DFT results

We ran optB86b-vdW on r²SCAN geometries on Ge impurity in VN (P-6m2, No. 187) (rich limits set by the pure elements or spontaneous vacancies, ignoring other compounds) (remark: the same calculation in r2SCAN missed its lab check; this route is in doubt) and found that its equilibrium E_a for V-vacancy-assisted diffusion from the ground-state site, V-rich is 7.59 eV, its activation energy for N-vacancy-mediated diffusion at equilibrium under V-rich conditions, referenced to the most stable site is 4.25 eV, its activation energy for V-vacancy-mediated diffusion at equilibrium under N-rich conditions, referenced to the most stable site is 4.23 eV and its N-rich equilibrium activation enthalpy of diffusion via V_N, with its most stable site as the zero of energy is 11.84 eV.